{"compound": "Ba3 Hf2 O9 Ti1", "space_group": "No. 164", "method": "DFT (r2SCAN)", "electron density-of-states effective mass [m₀]": 2.8, "electron effective density of states (Nc) at 300 K [cm^-3]": 1.1e+20, "ΔE to next CB [eV]": 0.00, "effective mass of a hole (m*_h) [m₀]": 2.1, "hole density-of-states effective mass [m₀]": 6.5, "effective density of states for holes at T = 300 K [cm^-3]": 4.2e+20}
{"compound": "Ba2YGaTe5", "space_group": "Cmc21", "method": "r2SCAN+rVV10", "electron density-of-states effective mass [m₀]": 0.30, "electron effective density of states (Nc) at 300 K [cm^-3]": 4.1e+18, "ΔE to next CB [eV]": 0.47, "effective mass of a hole (m*_h) [m₀]": 0.68, "hole density-of-states effective mass [m₀]": 0.86, "effective density of states for holes at T = 300 K [cm^-3]": 2e+19}
{"compound": "O6 Re1 Sb1", "space_group": "No. 11", "method": "DFT (r2SCAN)", "electron density-of-states effective mass [m₀]": 1.9, "electron effective density of states (Nc) at 300 K [cm^-3]": 6.8e+19, "ΔE to next CB [eV]": 0.15, "effective mass of a hole (m*_h) [m₀]": 4.9, "hole density-of-states effective mass [m₀]": 8.2, "effective density of states for holes at T = 300 K [cm^-3]": 5.9e+20}
{"compound": "CaMgGeO₄ olivine", "method": "DFT (r2SCAN)", "electron density-of-states effective mass [m₀]": 0.44, "electron effective density of states (Nc) at 300 K [cm^-3]": 7.3e+18, "ΔE to next CB [eV]": 1.11, "effective mass of a hole (m*_h) [m₀]": 4.4, "hole density-of-states effective mass [m₀]": 6.0, "effective density of states for holes at T = 300 K [cm^-3]": 3.7e+20}
{"compound": "pyrite-type SnN₂", "method": "DFT (r2SCAN)", "electron density-of-states effective mass [m₀]": 2.7, "electron effective density of states (Nc) at 300 K [cm^-3]": 1.1e+20, "ΔE to next CB [eV]": 1.67, "effective mass of a hole (m*_h) [m₀]": 0.61, "hole density-of-states effective mass [m₀]": 1.6, "effective density of states for holes at T = 300 K [cm^-3]": 5.1e+19}
{"compound": "Cl6 Li2 Rh1", "space_group": "No. 14", "method": "DFT (r2SCAN)", "electron density-of-states effective mass [m₀]": 14, "electron effective density of states (Nc) at 300 K [cm^-3]": 1.3e+21, "separation between the lowest conduction band and the next one of the same spin [eV]": 0.00, "effective mass of a hole (m*_h) [m₀]": 7.2, "hole density-of-states effective mass [m₀]": 11, "effective density of states for holes at T = 300 K [cm^-3]": 9e+20}
{"compound": "C₁₆H₁₃BN₂", "space_group": "No. 4", "method": "r2SCAN+rVV10", "electron density-of-states effective mass [m₀]": 4.7, "electron effective density of states (Nc) at 300 K [cm^-3]": 2.6e+20, "ΔE to next CB [eV]": 0.00, "effective mass of a hole (m*_h) [m₀]": 5.3, "hole density-of-states effective mass [m₀]": 11, "effective density of states for holes at T = 300 K [cm^-3]": 9.2e+20}
{"compound": "KNp(SO4)2", "space_group": "P-1", "method": "DFT (r2SCAN)", "electron density-of-states effective mass [m₀]": 21, "electron effective density of states (Nc) at 300 K [cm^-3]": 2.4e+21, "separation between the lowest conduction band and the next one of the same spin [eV]": 0.00, "separation between E_c↑ and E_c↓ [eV]": 0.83, "hole density-of-states effective mass [m₀]": 20, "effective density of states for holes at T = 300 K [cm^-3]": 2.3e+21}
{"compound": "Br5 Li1 Sr1 Tl2", "space_group": "No. 36", "method": "r2SCAN+rVV10", "electron density-of-states effective mass [m₀]": 0.48, "electron effective density of states (Nc) at 300 K [cm^-3]": 8.2e+18, "ΔE to next CB [eV]": 0.45, "effective mass of a hole (m*_h) [m₀]": 0.86, "hole density-of-states effective mass [m₀]": 1.6, "effective density of states for holes at T = 300 K [cm^-3]": 5.1e+19}
{"compound": "C₁₅H₁₄O₄S", "space_group": "No. 2", "method": "r2SCAN+rVV10", "electron density-of-states effective mass [m₀]": 10, "electron effective density of states (Nc) at 300 K [cm^-3]": 7.9e+20, "ΔE to next CB [eV]": 0.38, "effective mass of a hole (m*_h) [m₀]": 3.8, "hole density-of-states effective mass [m₀]": 7.0, "effective density of states for holes at T = 300 K [cm^-3]": 4.6e+20}
{"compound": "CsKSnSeS2", "space_group": "C2/m", "method": "r2SCAN+rVV10", "electron density-of-states effective mass [m₀]": 0.62, "electron effective density of states (Nc) at 300 K [cm^-3]": 1.2e+19, "ΔE to next CB [eV]": 0.16, "effective mass of a hole (m*_h) [m₀]": 2.5, "hole density-of-states effective mass [m₀]": 4.1, "effective density of states for holes at T = 300 K [cm^-3]": 2.1e+20}
{"compound": "CaTmCuSe2S", "space_group": "Cmcm", "method": "DFT (r2SCAN)", "electron density-of-states effective mass [m₀]": 0.68, "electron effective density of states (Nc) at 300 K [cm^-3]": 1.4e+19, "ΔE to next CB [eV]": 0.42, "effective mass of a hole (m*_h) [m₀]": 0.98, "hole density-of-states effective mass [m₀]": 1.3, "effective density of states for holes at T = 300 K [cm^-3]": 3.6e+19}
{"compound": "Rb3Sr2RuO6", "space_group": "C2/m", "method": "DFT (r2SCAN)", "electron density-of-states effective mass [m₀]": 12, "electron effective density of states (Nc) at 300 K [cm^-3]": 1.1e+21, "separation between the lowest conduction band and the next one of the same spin [eV]": 0.01, "effective mass of a hole (m*_h) [m₀]": 9.1, "hole density-of-states effective mass [m₀]": 15, "effective density of states for holes at T = 300 K [cm^-3]": 1.5e+21}
{"compound": "Ba1 Mg1 Si1", "space_group": "No. 62", "method": "DFT (r2SCAN)", "electron density-of-states effective mass [m₀]": 0.98, "electron effective density of states (Nc) at 300 K [cm^-3]": 2.4e+19, "ΔE to next CB [eV]": 0.22, "effective mass of a hole (m*_h) [m₀]": 0.38, "hole density-of-states effective mass [m₀]": 1.9, "effective density of states for holes at T = 300 K [cm^-3]": 6.7e+19}
{"compound": "Cl12 Re1 Te2", "space_group": "No. 2", "method": "r2SCAN+rVV10", "electron density-of-states effective mass [m₀]": 5.3, "electron effective density of states (Nc) at 300 K [cm^-3]": 3.1e+20, "separation between the lowest conduction band and the next one of the same spin [eV]": 0.05, "effective mass of a hole (m*_h) [m₀]": 6.7, "hole density-of-states effective mass [m₀]": 6.7, "effective density of states for holes at T = 300 K [cm^-3]": 4.3e+20}
{"compound": "Al1 Cl4 Sb2 Se2", "space_group": "No. 2", "method": "r2SCAN+rVV10", "electron density-of-states effective mass [m₀]": 1.9, "electron effective density of states (Nc) at 300 K [cm^-3]": 6.5e+19, "ΔE to next CB [eV]": 0.24, "effective mass of a hole (m*_h) [m₀]": 0.90, "hole density-of-states effective mass [m₀]": 4.4, "effective density of states for holes at T = 300 K [cm^-3]": 2.3e+20}
{"compound": "Mg1 O6 Pd1 Y2", "space_group": "No. 14", "method": "DFT (r2SCAN)", "electron density-of-states effective mass [m₀]": 5.5, "electron effective density of states (Nc) at 300 K [cm^-3]": 3.2e+20, "ΔE to next CB [eV]": 0.00, "effective mass of a hole (m*_h) [m₀]": 2.6, "hole density-of-states effective mass [m₀]": 4.8, "effective density of states for holes at T = 300 K [cm^-3]": 2.6e+20}
{"compound": "Br1 F3 Ru1", "space_group": "No. 65", "method": "r2SCAN+rVV10", "electron density-of-states effective mass [m₀]": 8.7, "electron effective density of states (Nc) at 300 K [cm^-3]": 6.5e+20, "separation between the lowest conduction band and the next one of the same spin [eV]": 0.06, "effective mass of a hole (m*_h) [m₀]": 2.5, "hole density-of-states effective mass [m₀]": 8.2, "effective density of states for holes at T = 300 K [cm^-3]": 5.9e+20}
{"compound": "Na2HoYSe4", "space_group": "P2/m", "method": "r2SCAN+rVV10", "electron density-of-states effective mass [m₀]": 1.1, "electron effective density of states (Nc) at 300 K [cm^-3]": 3e+19, "ΔE to next CB [eV]": 0.01, "effective mass of a hole (m*_h) [m₀]": 0.75, "hole density-of-states effective mass [m₀]": 1.5, "effective density of states for holes at T = 300 K [cm^-3]": 4.5e+19}
{"compound": "C11H18Cl3N2NbO2", "space_group": "P-1", "method": "r2SCAN+rVV10", "electron density-of-states effective mass [m₀]": 16, "electron effective density of states (Nc) at 300 K [cm^-3]": 1.6e+21, "ΔE to next CB [eV]": 0.04, "effective mass of a hole (m*_h) [m₀]": 10, "hole density-of-states effective mass [m₀]": 11, "effective density of states for holes at T = 300 K [cm^-3]": 8.7e+20}
{"compound": "Cs2Te3", "space_group": "Cmc21", "method": "r2SCAN+rVV10", "electron density-of-states effective mass [m₀]": 0.78, "electron effective density of states (Nc) at 300 K [cm^-3]": 1.7e+19, "ΔE to next CB [eV]": 0.60, "effective mass of a hole (m*_h) [m₀]": 1.6, "hole density-of-states effective mass [m₀]": 3.1, "effective density of states for holes at T = 300 K [cm^-3]": 1.4e+20}
{"compound": "titanite-type CaAlSiO₄F", "method": "DFT (r2SCAN)", "electron density-of-states effective mass [m₀]": 0.50, "electron effective density of states (Nc) at 300 K [cm^-3]": 8.9e+18, "ΔE to next CB [eV]": 1.53, "effective mass of a hole (m*_h) [m₀]": 3.8, "hole density-of-states effective mass [m₀]": 3.8, "effective density of states for holes at T = 300 K [cm^-3]": 1.9e+20}
{"compound": "Cu2 Pu1 Ra2 Se5", "space_group": "No. 12", "method": "r2SCAN+rVV10", "electron density-of-states effective mass [m₀]": 5.6, "electron effective density of states (Nc) at 300 K [cm^-3]": 3.3e+20, "separation between the lowest conduction band and the next one of the same spin [eV]": 0.06, "effective mass of a hole (m*_h) [m₀]": 1.8, "hole density-of-states effective mass [m₀]": 3.0, "effective density of states for holes at T = 300 K [cm^-3]": 1.3e+20}
{"compound": "Ni2 O4 Pd1", "space_group": "No. 65", "method": "r2SCAN+U", "electron density-of-states effective mass [m₀]": 0.87, "electron effective density of states (Nc) at 300 K [cm^-3]": 2e+19, "separation between the lowest conduction band and the next one of the same spin [eV]": 1.01, "effective mass of a hole (m*_h) [m₀]": 1.2, "hole density-of-states effective mass [m₀]": 1.3, "effective density of states for holes at T = 300 K [cm^-3]": 3.6e+19}
{"compound": "O8 Sr2 V3", "space_group": "No. 12", "method": "r2SCAN+U", "electron density-of-states effective mass [m₀]": 1.8, "electron effective density of states (Nc) at 300 K [cm^-3]": 6.1e+19, "separation between the lowest conduction band and the next one of the same spin [eV]": 0.33, "separation between E_c↑ and E_c↓ [eV]": 0.68, "effective mass of a hole (m*_h) [m₀]": 8.1, "hole density-of-states effective mass [m₀]": 9.2}
{"compound": "CsRbHCl", "space_group": "R3m", "method": "r2SCAN+rVV10", "electron density-of-states effective mass [m₀]": 0.52, "electron effective density of states (Nc) at 300 K [cm^-3]": 9.5e+18, "ΔE to next CB [eV]": 1.51, "effective mass of a hole (m*_h) [m₀]": 10, "hole density-of-states effective mass [m₀]": 19, "effective density of states for holes at T = 300 K [cm^-3]": 2.1e+21}
{"compound": "Cu1 In5 S8", "space_group": "No. 216", "method": "DFT (r2SCAN)", "electron density-of-states effective mass [m₀]": 0.13, "electron effective density of states (Nc) at 300 K [cm^-3]": 1.2e+18, "ΔE to next CB [eV]": 0.85, "effective mass of a hole (m*_h) [m₀]": 1.9, "hole density-of-states effective mass [m₀]": 11, "effective density of states for holes at T = 300 K [cm^-3]": 8.9e+20}
{"compound": "KSr2ScCl8", "space_group": "P2/m", "method": "r2SCAN+rVV10", "electron density-of-states effective mass [m₀]": 19, "electron effective density of states (Nc) at 300 K [cm^-3]": 2e+21, "ΔE to next CB [eV]": 0.00, "effective mass of a hole (m*_h) [m₀]": 6.9, "hole density-of-states effective mass [m₀]": 9.0, "effective density of states for holes at T = 300 K [cm^-3]": 6.7e+20}
{"compound": "Ca2SiO4", "space_group": "C2/c", "method": "DFT (r2SCAN)", "electron density-of-states effective mass [m₀]": 0.49, "electron effective density of states (Nc) at 300 K [cm^-3]": 8.5e+18, "ΔE to next CB [eV]": 0.69, "effective mass of a hole (m*_h) [m₀]": 5.1, "hole density-of-states effective mass [m₀]": 5.7, "effective density of states for holes at T = 300 K [cm^-3]": 3.4e+20}
{"compound": "F6 Hf1 Hg1", "space_group": "No. 148", "method": "DFT (r2SCAN)", "electron density-of-states effective mass [m₀]": 0.77, "electron effective density of states (Nc) at 300 K [cm^-3]": 1.7e+19, "ΔE to next CB [eV]": 3.46, "effective mass of a hole (m*_h) [m₀]": 2.3, "hole density-of-states effective mass [m₀]": 7.5, "effective density of states for holes at T = 300 K [cm^-3]": 5.2e+20}
{"compound": "Y2MoSiO8", "space_group": "I-4", "method": "DFT (r2SCAN)", "electron density-of-states effective mass [m₀]": 6.0, "electron effective density of states (Nc) at 300 K [cm^-3]": 3.7e+20, "ΔE to next CB [eV]": 0.73, "effective mass of a hole (m*_h) [m₀]": 7.0, "hole density-of-states effective mass [m₀]": 18, "effective density of states for holes at T = 300 K [cm^-3]": 1.9e+21}
{"compound": "chromium(II,III) oxide (Cr₃O₄)", "space_group": "No. 141", "method": "r2SCAN+U", "electron density-of-states effective mass [m₀]": 1.5, "electron effective density of states (Nc) at 300 K [cm^-3]": 4.7e+19, "separation between the lowest conduction band and the next one of the same spin [eV]": 0.35, "effective mass of a hole (m*_h) [m₀]": 3.0, "hole density-of-states effective mass [m₀]": 8.5, "effective density of states for holes at T = 300 K [cm^-3]": 6.2e+20}